DFT results

| Formula | System | Method | Remark | Result |
|---|---|---|---|---|
| RuCp2 adsorbed on Si(111), with one H on each top Si atom | molecularly adsorbed at 0.87 per nm² | HSE06-D3//r²SCAN+rVV10 | not checked against measurements | adsorption energy (negative if bound) -0.53 eV |
| SiI$_2$/δ-Ni$_2$Si(100) (Ni-terminated, axes b < a < c) | - | RPBE//rev-vdW-DF2 | the same calculation in rev-vdW-DF2 missed its lab check; a bond is so stretched that an adsorbate may be little more than its pieces | adsorption energy (negative if bound) -2.39 eV; formation energy (against HI(g), SiH4(g) and H2(g)) -2.42 eV |
| surface-bound SiCl$_3$OH on silicon-terminated tetragonal MoSi$_2$(112) | - | r²SCAN+rVV10//rev-vdW-DF2 | the same calculation in rev-vdW-DF2 missed its lab check | adsorption energy (negative if bound) -0.59 eV; formation energy (against H2O(g), SiH4(g), HCl(g) and H2(g)) -4.08 eV |
| SiF$_4$* on Si-terminated NiSi$_2$(111) | - | RPBE//rev-vdW-DF2 | the same calculation in rev-vdW-DF2 missed its lab check | adsorption energy (negative if bound) 0.08 eV; formation energy (against HF(g), SiH4(g) and H2(g)) -4.55 eV |
| freestanding WS$_2$ monolayer with adsorbed CO | molecularly adsorbed at 0.72 per nm² | rev-vdW-DF2//r²SCAN+rVV10 | not checked against measurements | adsorption energy (negative if bound) -0.10 eV |
| AsH$_3$ on pristine rutile-type TiO$_2$(110) | molecularly adsorbed at 0.87 per nm² | r²SCAN+rVV10 | not checked against measurements; depends on the slab's thickness | adsorption energy (negative if bound) -0.68 eV |
| SiF2 adsorbed on α-cristobalite SiO2(101) with 4.9 single silanols per nm² | coverage 0.61 per nm², intact | RPBE-D3//r²SCAN+rVV10 | the same calculation in r2SCAN+rVV10 missed its lab check; at best metastable, as a reacted form is lower in r2SCAN+rVV10 | adsorption energy (negative if bound) -0.53 eV |
| NH3 adsorbed on Si0.5Ge0.5(100)-(2×1), with one Cl on each dimer atom | coverage 0.82 per nm², intact | HSE06-D3//r²SCAN+rVV10 | not checked against measurements; one random arrangement of the alloy | adsorption energy (negative if bound) -0.51 eV |
| acetylacetone (enol) adsorbed on hydroxylated α-Al2O3(0001), with 15.3 bridging OH per nm² | molecularly adsorbed at 0.73 per nm² | r²SCAN+rVV10 | not checked against measurements | adsorption energy (negative if bound) -0.84 eV |
| HF on fluorinated β-phase Ga$_2$O$_3$(010) with terminal and bridging F densities of 2.9 and 8.7 nm⁻² | molecularly adsorbed at 0.73 per nm² | r²SCAN+rVV10 | not checked against measurements; the surface is metastable, as it has a lower form | adsorption energy (negative if bound) -1.37 eV |
| Ti(NMe2)4 adsorbed on amorphous Si3N4 with 4.3 NH2 and 4.3 NH per nm² | coverage 0.86 per nm², intact | rev-vdW-DF2//r²SCAN+rVV10 | not checked against measurements; partly dissociated, with a bond stretched by over 18%; one small patch, and a learned potential made the glass; the surface is metastable, as it has a lower form; a bond of the surface opens | adsorption energy (negative if bound) -1.04 eV |
| HF adsorbed on F-precovered Mo(321) with 10.8 F atoms per nm² | surface cell area 1.11 nm² | RPBE//rev-vdW-DF2 | the same calculation in rev-vdW-DF2 missed its lab check on clean surfaces | adsorption energy (negative if bound) 0.01 eV |